[ωB97M-V//r2SCAN+rVV10] tricarbonyl(2,3-dimethylbutadiene)ruthenium adsorbed on hydroxylated α-Al2O3(0001), with 15.3 bridging OH per nm², associative (non-dissociative) adsorption at 0.73 nm⁻² (remark: not checked against measurements): adsorption energy (negative if bound) = -0.81 eV
[ωB97M-V//r2SCAN+rVV10] otherwise adsorbate-free Al0.25Ga0.75N(10-10) surface, reaction CH3* + H* → CH4(g) (recombinative desorption) at two bonded surface atoms (Ga-CH3 and N-H), slab model with a 1.29 nm² lateral cell (remark: not checked against measurements; one random arrangement of the alloy): reaction energy (to the separated products) = 1.77 eV, reaction energy (to the adsorbed products, before desorption) = 1.48 eV, desorption energy of the gaseous product = 0.29 eV
[r2SCAN-D4//ωB97X-D3(BJ)] removal of one hydrogen atom from an isolated CHF2OCH3 molecule to leave CH3OCF2, parent molecule: difluoromethyl methyl ether (remark: not checked against measurements): bond dissociation energy at 0 K = 4.15 eV
[ωB97M-V/C-PCM//B3LYP-D4 with no outer waters and a literature proton hydration energy] dissociation step [Zn(C5H7O2)(H2O)4]⁺ = [Zn(C5H7O2)(OH)(H2O)3] + H⁺ (aqueous), ligand, in any protonation state: acetylacetonate (remark: the same calculation in ωB97M-V/SMD missed its lab check): pKa at 25 °C = 10.1
[r2SCAN+rVV10] bare (100) face of TiN, reaction [C2H6N]* + Ru(EtCp)(dmpd) → dmpd* + [C2H6N]Ru(EtCp) (Ru(EtCp)(dmpd) = (2,4-dimethylpentadienyl)(ethylcyclopentadienyl)ruthenium) at a full inhibitor layer of bis(dimethylamino)dimethylsilane (bound by SiMe2(NMe2)2 → SiC4H12N* + C2H6N*; 1.1 per nm²), 1.78 nm² of surface per supercell (remark: not checked against measurements; a higher saddle may lie on the way; a structure isn't fully relaxed; from a constrained structure, not a true saddle; the true top may be higher): transition-state energy (relative to the separated reactants) = 2.99 eV
[ωB97X-D3(BJ)] gaseous PbS⁺, doublet, cation of: lead monosulfide: Pb-S distance = 2.421 Å
[rev-vdW-DF2] reaction chain-C6* → 2 CCC* on Al/Co-terminated CoAl(110), chain-C6: a chain of bare carbon atoms (remark: not checked against measurements; the program warned about an electronic state): reaction energy (each species adsorbed separately) = 0.08 eV
[r2SCAN] TiSi2 (titanium disilicide) (Cmcm, orthorhombic), H hopping between interstitial positions, highest TS for 2D diffusion in the (010) plane, H coordination: 1 Ti + 3 Si: shortest H-Ti distance = 1.76 Å, shortest H-Si distance = 1.78 Å, distance of H from the nearest ideal Si site = 1.65 Å, length of H's hop = 1.69 Å
[r2SCAN] Co impurity in the Σ17 (410)/[001] symmetrical tilt grain boundary of fcc Cu, areal solute density 1/0.79 nm⁻² (remark: only its sign was checked against measurements): Rice-Wang change in the work of separation per solute atom (negative if embrittling) (solute left where the cleavage finds it) = 0.22 eV, change in the work of separation per area (solute left where the cleavage finds it) = 0.04 J/m²
[ωB97M-V//ωB97X-D3(BJ)] dissociative electron attachment to gas-phase MgI(OH) producing MgI⁻ and OH (remark: not checked against measurements): thermochemical threshold energy at 0 K = 2.81 eV
[r2SCAN] non-crystalline InGaZnO4, O atom (neighbours Ga at 1.83 Å (which has 3 O), Zn at 1.96 Å (4 O), In at 2.02 Å (5 O); 3.1 Å from the defect) at an O vacancy (charge +1; the missing O was bonded to 1 In, 1 Ga and 1 Zn; nearest metals Ga at 1.9 Å, Zn at 2.3 Å, In at 2.5 Å, Zn at 3.2 Å and In at 3.4 Å) (remark: a learned potential made the glass; it may ionize in a larger cell; this form is never the stable one in HSE06): net s spin on the atom (in its PAW sphere) = 0.006 electrons, net p spin on the atom (in its PAW sphere) = 0.025 electrons
[r2SCAN] Nb (niobium metal) (Im-3m, cubic), free-standing [110] NW (diameter 1.09 nm), periodic cell containing 24 atoms (remark: magnetic here, unlike the bulk, perhaps spuriously; functionals differ widely on its moments): density of states at the Fermi level = 0.812 states/(eV atom)
[TASK] an O vacancy with added N near the interface of amorphous Al2O3 on amorphous In3GaZn2O8, 0.4 Å into the amorphous In3GaZn2O8 from interface 1 (remark: one site in one model; the glass itself may hold the carrier; the same calculation in HSE06 missed its lab check): transition level above valence band of amorphous In3GaZn2O8 (+1/0) = 0.36 eV, transition level above valence band of amorphous In3GaZn2O8 (0/-1) = 1.53 eV
[r2SCAN on HSE06 geometries] α-quartz SiO2 (P3221), As on Si's site next to a vacancy of O, charge 0, spin 1/2, about C1 symmetry, nucleus: As with 3 O at 1.77 to 1.78 Å, part of the defect, 2.93 Å from the atom with the most spin: quadrupole coupling eQVzz/h of ⁷⁵As = -163 MHz, net spin on the atom (in its Voronoi cell) = 0.168 electrons
[PBE0-D3(BJ)//ωB97X-D3(BJ)] gas-phase ion-pair formation e⁻ + YMe3 → YMe2⁺ + CH3⁻ + e⁻ (remark: not checked against measurements): thermochemical threshold energy at 0 K = 8.49 eV
[r2SCAN] W solute at the Σ17 (530)[001] symmetrical tilt GB in bcc Mo, areal solute density 1/0.87 nm⁻² (remark: only its sign was checked against measurements): Rice-Wang change in the work of separation per solute atom (negative if embrittling) (solute at its most stable site on either fracture surface) = -0.02 eV, change in the work of separation per area (solute at its most stable site on either fracture surface) = 0.00 J/m²
[r2SCAN+rVV10] bare rutile-phase SnO2(110) slab, top Sn atom (originally bonded to 5 O) carrying 2 CF3COO (the surface has 2 H on its O atoms), periodic surface cell, 1.29 nm² in area (remark: a state may be metastable; sensitive to the slab's thickness): Bader charge of the Sn atom = 2.58 e, total Bader charge of the ligands = -1.37 e, outward displacement of the Sn atom = 0.81 Å, length of the Sn atom's shortest bond to the surface = 2.04 Å, number of the Sn atom's remaining bonds to the surface = 4
[ωB97M-V//ωB97X-D3(BJ)] gaseous Ir(NO), name: nitrosyliridium (remark: not checked against measurements): vertical electron affinity = 1.29 eV, adiabatic electron affinity = 1.37 eV, anion vertical detachment energy = 1.62 eV
[ωB97M-V//ωB97X-D3(BJ)] anion dissociation (RuF2⁻ → RuF + F⁻, gas phase) (remark: not checked against measurements): dissociation energy at 0 K = 3.72 eV
[PBEsol on rescaled r2SCAN geometries] PtAl (P213), free-standing 0.46 nm diameter [110] nanowire, 8 atoms per repeat, as Al4Pt4 (remark: partly reconstructed from the ideal cut): density of states at the Fermi level (broadened, with the Fermi level inside its gap) = 0.0126 states/(eV atom)
[HSE06] zinc blende silicon carbide, substitutional W impurity at the C site, +4 charge state, W relaxes to an interstitial-like position next to the vacated site: distance from W to C (the 3 nearest C among the neighbors of W and of its starting site) = 2.04 Å, stretching force constant between W and C (the 3 nearest C among the neighbors of W and of its starting site) = 14.4 eV/Å², distance from W to Si (the 3 nearest Si among the neighbors of W and of its starting site) = 2.32 Å, stretching force constant between W and Si (the 3 nearest Si among the neighbors of W and of its starting site) = 18.1 eV/Å², distance from W to Si (the 4th nearest Si among the neighbors of W and of its starting site) = 3.41 Å, stretching force constant between W and Si (the 4th nearest Si among the neighbors of W and of its starting site) = -2.1 eV/Å²
[PBEsol ΔSCF on r2SCAN+rVV10 geometries] Ru(0001), with a quarter layer of O in hcp hollows (2×2), C atom (in C2H6N; bonded to 3 H and N; C-N 1.47 Å) of the adsorbed product of the step SiMe3(NMe2) → SiMe3* + NMe2*, coverage 0.99 per nm² (remark: not checked against measurements; the product may have lower forms): core-level C 1s binding-energy shift (relative to C bonded to 3 H and N in gaseous SiMe3(NMe2), after adding the adsorbate-free surface's work function) = -0.73 eV
[ωB97M-V//r2SCAN+rVV10] amorphous Ta2O5 with 4.7 OH per nm², tetrakis(dimethylamido)hafnium adsorbed on a full inhibitor layer of aniline (bound by aniline + OH* → C6H6N* + H2O; 3.9 per nm²), less one molecule per cell,, 1.27 nm² cell (remark: not checked against measurements; one patch of a glass that a learned potential made; the slab has a lower form): molecular adsorption energy (negative if bound) = -0.88 eV
[r2SCAN] amorphous In-Ga-Zn-O (In:Ga:Zn = 1:3:6), Ga atom (bonded to 4 O; 3.80 Å from the defect) at an O vacancy holding one H (charge -1; as H on metal; the missing O was bonded to 1 Ga and 3 Zn; nearest metals Ga at 1.7 Å, Zn at 2.0 Å, Zn at 2.7 Å, Zn at 3.1 Å and Zn at 3.2 Å) (remark: not checked against measurements; a learned potential made the glass; it may ionize in a larger cell; metals trap two of the electrons, and in HSE06 such forms are almost never as stable as charge +1; without the cell's charged background, about 0.2 eV higher per unit of positive charge; with the core hole its sign may differ): initial-state Ga 1s binding-energy shift (relative to its element's mean in the defect-free film) = 0.04 eV, initial-state Ga 1s binding-energy shift (relative to the same atom without the defect) = 0.08 eV
[HSE06+D3(BJ)//r2SCAN+rVV10] 2-atom Ir cluster on bare hexagonal La2O3(0001), putative ground state, reactive adsorption included (remark: the same calculation in r2SCAN+rVV10 missed its lab check; may include a change of the surface itself; it reacts with the surface, and a lower structure may well be missing): binding energy per atom against isolated adatoms (positive if bound) = 0.96 eV, binding energy per atom against free atoms (positive if bound) = 3.84 eV
[r2SCAN ΔSCF on r2SCAN+rVV10 geometries] adsorbate-free Al (111) facet, F atom (in CF; bonded to C) of reacted CF2 (split into CF (on Al) and F (on Al)), at a coverage of 0.91/nm² (remark: not checked against measurements; other products may be lower): core-level F 1s binding-energy shift (relative to F bonded to C in gaseous CF2, after adding the adsorbate-free surface's work function) = -6.34 eV, initial-state part of the F 1s shift (relative to F bonded to C in gaseous CF2, after adding the adsorbate-free surface's work function) = -2.54 eV, final-state (screening) part of the F 1s shift (relative to F bonded to C in gaseous CF2, after adding the adsorbate-free surface's work function) = -3.80 eV
[r2SCAN+rVV10] otherwise Cl-covered Ge(001) with a (2×1) reconstruction, reaction GeH4(g) → GeH3* + H* (dissociative adsorption) at the two atoms of one dimer (bare Ge and bare Ge), slab model with a 2.56 nm² lateral cell: zero-point correction to the activation barrier (from the adsorbed state) = -0.13 eV, zero-point correction to the transition-state energy (relative to the separated reactants) = -0.11 eV, zero-point correction to the adsorption energy before reaction = 0.02 eV
[rev-vdW-DF2] CH3/HfSi(210) (Si termination, lattice parameters b < c < a): shortest bond from adsorbate C to surface Si = 2.04 Å, shortest bond from adsorbate C to surface Hf = 2.69 Å, shortest bond from adsorbate H to surface Hf = 2.25 Å, longest C-H bond length within the adsorbate = 1.13 Å
[ωB97X-D3(BJ)] the gas-phase protolysis RhCl(CO)2 + (CH3)2NNH2 → Rh(CH3N(CH3)NH)(CO)2 + HCl: reaction entropy at 298 K and 1 bar = -42.7 J/(mol K), zero-point contribution to the reaction enthalpy = -10.0 kJ/mol
[a collision-limit estimate on ωB97M(2)//PBE0-D3(BJ)] the gas-phase reaction InMe2(StBu) → InMe2 + StBu (remark: not checked against measurements): log10 of an upper bound on the high-pressure rate constant in s⁻¹ (200 °C) = -15.6, log10 of an upper bound on the high-pressure rate constant in s⁻¹ (300 °C) = -9.5, log10 of an upper bound on the high-pressure rate constant in s⁻¹ (400 °C) = -5.2
[B2GP-PLYP-D3(BJ)//ωB97X-D3(BJ)] gas-phase dissociation Mo(CO)4(CNMe) → Mo(CO)3(CNMe) + CO, CNMe: methyl isocyanide (remark: not checked against measurements): bond dissociation energy at 0 K = 1.68 eV
[r2SCAN] tetragonal (P42/nmc) ZrO2 with Gd on 6.25% of the cation sites and Nb on 6.25% of the cation sites, stress-free, one quasi-random Zr28Gd2Nb2O64 cell (remark: the same calculation in r2SCAN+rVV10 missed its lab check): energy relative to the polar Pca21 phase = 10.5 meV per formula unit